{"formula": "In8Rb", "sg": "I4/mmm", "xc": "r²SCAN+rVV10", "theoretical density [g cm⁻³]": 6.50, "energy above the lowest-energy combination of other phases [meV per atom]": 74, "E_coh per atom [eV/atom]": 2.51, "total DOS at the Fermi energy [per eV per atom]": 0.54}
{"formula": "SnCa2Ge3Te6", "sg": "Pm", "xc": "rev-vdW-DF2", "theoretical density [g cm⁻³]": 5.33, "energy above the lowest-energy combination of other phases [meV per atom]": 46}
{"formula": "InO", "sg": "Fm-3m", "xc": "DFT (r2SCAN)", "theoretical density [g cm⁻³]": 6.74, "E_coh per atom [eV/atom]": 3.99}
{"formula": "NbInS2", "sg": "P63/mmc", "xc": "DFT (r2SCAN)", "theoretical density [g cm⁻³]": 5.38, "energy above the lowest-energy combination of other phases [meV per atom]": 5, "total DOS at the Fermi energy [per eV per atom]": 0.42}
{"formula": "NbMoSe", "sg": "P4/nmm", "xc": "r²SCAN+D4", "theoretical density [g cm⁻³]": 7.99, "total DOS at the Fermi energy [per eV per atom]": 0.564}
{"formula": "NbO3CN", "sg": "C2", "xc": "r²SCAN+rVV10", "theoretical density [g cm⁻³]": 3.13, "energy above the lowest-energy combination of other phases [meV per atom]": 722, "E_coh per atom [eV/atom]": 5.81}
{"formula": "TlCl", "sg": "Fm-3m", "xc": "DFT (r2SCAN)", "theoretical density [g cm⁻³]": 5.98, "energy above the lowest-energy combination of other phases [meV per atom]": 7, "E_coh per atom [eV/atom]": 2.86, "expt.": "density 6.37 g/cm³ (NaCl structure); TlCl (Pm-3m): cohesive energy 121.7 kcal/mol"}
{"formula": "NH4Na2I3", "sg": "Imm2", "xc": "r²SCAN+rVV10", "theoretical density [g cm⁻³]": 3.24, "E_coh per atom [eV/atom]": 2.93}
{"formula": "GaCoFeSi", "sg": "F-43m", "xc": "DFT (r2SCAN)", "theoretical density [g cm⁻³]": 8.02, "energy above the lowest-energy combination of other phases [meV per atom]": 138, "E_coh per atom [eV/atom]": 4.39, "total DOS at the Fermi energy [per eV per atom]": 0.21}
{"formula": "Lu2NBr2", "sg": "P-3m1", "xc": "rev-vdW-DF2", "theoretical density [g cm⁻³]": 8.36, "energy above the lowest-energy combination of other phases [meV per atom]": -5, "total DOS at the Fermi energy [per eV per atom]": 0.27}
{"formula": "CsLuCdTe2Se", "sg": "Cmcm", "xc": "r²SCAN+rVV10", "theoretical density [g cm⁻³]": 6.20, "energy above the lowest-energy combination of other phases [meV per atom]": 34, "E_coh per atom [eV/atom]": 3.75}
{"formula": "SnTa2", "sg": "Pnma", "xc": "DFT (r2SCAN)", "theoretical density [g cm⁻³]": 14.10, "energy above the lowest-energy combination of other phases [meV per atom]": 53, "E_coh per atom [eV/atom]": 6.35, "total DOS at the Fermi energy [per eV per atom]": 0.43}